At the r²SCAN level, hexagonal Ba2NO6H3 (P-62m, No. 189) shows a highest polar LO phonon frequency of 3773 cm^-1.